{"formula": "CaSnP4O12", "sg": "C2/c", "xc": "DFT-r2SCAN", "energy above hull [meV/atom]": 56, "cohesive energy [eV/atom]": 5.32, "density [g/cm³]": 2.91, "formation energy with spin-orbit coupling [eV/atom]": -2.370}
{"formula": "α-quartz SiO₂", "sg": "No. 154", "case": "carbon substitutional on silicon", "xc": "DFT-HSE06", "emission width at 300 K (electron capture at charge +1) [eV]": 1.12}
{"formula": "wurtzite GaN", "sg": "P63mc", "case": "As on N's site next to a vacancy of Ga", "xc": "DFT-r2SCAN", "remark": "As_N–v_Ga can rearrange into a lower defect", "binding energy (positive if they attract) (As_N(0) + v_Ga(-1) → As_N–v_Ga(-1)) [eV]": 3.21, "binding energy (positive if they attract) (As_N(0) + v_Ga(-2) → As_N–v_Ga(-2)) [eV]": 2.59, "binding energy (positive if they attract) (As_N(0) + v_Ga(-3) → As_N–v_Ga(-3)) [eV]": 1.77}
{"formula": "Pd2RhTe4", "sg": "C2/m", "case": "(110) surface, ending in Te over Pd", "xc": "DFT-r2SCAN", "surface energy [J/m²]": 0.43}
{"formula": "orthorhombic Al₃NiY", "sg": "No. 62", "xc": "DFT-r2SCAN", "volume [Å³ per atom]": 17.4}
{"formula": "tetragonal CdMgTe₂", "sg": "No. 115", "case": "tellurium antisite on the cadmium site", "xc": "r²SCAN+rVV10 with HSE06 band edges", "remark": "further charges may be stable", "unpaired electrons (charge +2)": 0.00, "unpaired electrons (charge +1)": 1, "unpaired electrons (charge 0)": 0.00, "unpaired electrons (charge -2)": 0.00}
{"formula": "monoclinic CrInF₆", "sg": "No. 12", "xc": "r²SCAN+U+rVV10", "layer net moment [μB per formula unit]": 3, "layer thickness between outermost nuclei [Å]": 2.52, "layer spacing in the crystal [Å]": 4.04, "shortest contact between layers [Å]": 2.80}
{"formula": "wurtzite ZnO", "sg": "No. 186", "case": "defect pair of a tin substitutional on zinc and a copper substitutional on zinc", "xc": "DFT-HSE06", "remark": "shallow levels aren't counted", "highest stable charge [e]": 2, "lowest stable charge [e]": 1}
{"formula": "triclinic SnZnCu₂Se₃S", "sg": "No. 1", "case": "aluminum substitutional on zinc, under the most favorable growth conditions for the defect", "xc": "r²SCAN with HSE06 band edges", "formation energy with Fermi level at valence band top (charge +1) [eV]": 0.06, "formation energy with Fermi level at valence band top (charge 0) [eV]": 0.96, "formation energy with Fermi level at valence band top (charge -1) [eV]": 2.51}
{"formula": "monoclinic Mn₂Y₂Si₂C (20-1) surface", "sg": "No. 12", "case": "C-terminated, with Y beneath", "xc": "DFT-r2SCAN", "work function [eV]": 3.38}
{"formula": "4H-SiC", "sg": "No. 186", "case": "defect pair of a scandium substitutional on silicon and an arsenic substitutional on silicon", "xc": "DFT-HSE06", "binding energy (positive if they attract) (Fermi level at the valence band's top) [eV]": 0.12, "binding energy (positive if they attract) (Fermi level at mid-gap) [eV]": 0.39, "binding energy (positive if they attract) (Fermi level at the conduction band's bottom) [eV]": 0.39, "binding energy (positive if they attract) (between neutral defects) [eV]": 3.06}
{"formula": "trigonal InGeS₃", "sg": "No. 162", "xc": "r²SCAN+rVV10", "formation energy [eV per atom]": -0.57}
{"formula": "orthorhombic GaMg₂SbN₄", "sg": "No. 31", "case": "antimony vacancy defect", "xc": "r²SCAN with HSE06 band edges", "transition level above valence band (+3/+2) [eV]": 1.23, "transition level below conduction band (+3/+2) [eV]": 1.41, "transition level above valence band (+2/+1) [eV]": 1.48, "transition level below conduction band (+2/+1) [eV]": 1.16}
{"formula": "monoclinic ZnMg₂Te₃", "sg": "No. 9", "case": "tellurium vacancy defect, 4a site (0.38, 0.08, 0.14), most favorable growth conditions for the defect", "xc": "r²SCAN+rVV10 with HSE06 band edges", "formation energy with Fermi level in mid gap [eV]": 2.69}
{"formula": "ZrSi2-type TiGe₂ (001) surface", "case": "TiGe₂-terminated, with TiGe₂ beneath", "xc": "DFT-r2SCAN", "outer atoms move out from slab middle (Ti) [Å]": -0.19, "outer atoms move out from slab middle (Ge) [Å]": 0.10}
{"formula": "monoclinic Al₂Se₃", "sg": "No. 9", "case": "selenium vacancy defect, crystallographic site 4a located at 0.14, 0.42, 0.36", "xc": "DD-RSH-CAM", "transition level above valence band (+2/0) [eV]": 1.09, "transition level below conduction band (+2/0) [eV]": 2.38, "transition level above valence band (0/-2) [eV]": 3.04, "transition level below conduction band (0/-2) [eV]": 0.43}